DFT results

LDA gives B$_{5}$GaN$_{5}$P (P3m1) a density of states N(E) averaged over approximately E$_{F}$ ± 0.4 eV of 0.136 states/eV per atom.